orthorhombic InAgO in Cmme; DFT (PBE); atomic volume: 20.5 Å³ per atom
YNi2B2C in I4/mmm, at 9 GPa; PET-OMat-S (machine-learned potential); atomic volume: 10.4 Å³ per atom